Simulation summary

the study of adsorption in HSE06+D4 (starting from r2SCAN's structures) predicts that the (001) surface of AgCuZnCl4 (I-4) has a ΔE_ads(CO) at the HSE06-D4 level of -0.73 eV. the study of adsorption in HSE06+D4 (starting from r2SCAN+rVV10's structures) gives the (11-1) surface of NaHoCl4 (P-1) a ΔE_ads(CO) at the HSE06-D4 level of -0.45 eV. the study of adsorption in HSE06+D4 (starting from r2SCAN+rVV10's structures) gives the (100) surface of Hg2P3Cl (C2/c) a ΔE_ads(CO) at the HSE06-D4 level of -0.15 eV. the study of adsorption in HSE06+D4 (starting from r2SCAN's structures) gives the (100) surface of lanthanum sulfide bromide (P21/c) a ΔE_ads(CO) at the HSE06-D4 level of -0.48 eV. the study of adsorption in HSE06+D4 (starting from r2SCAN+rVV10's structures) predicts that the (110) surface of TbScCl6 (P42nm) has a ΔE_ads(CO) at the HSE06-D4 level of -0.68 eV. the study of adsorption in HSE06+D4 (starting from r2SCAN+rVV10's structures) predicts that the (01-12) surface of ErLuCl6 (R-3) has a ΔE_ads(CO) at the HSE06-D4 level of -0.67 eV.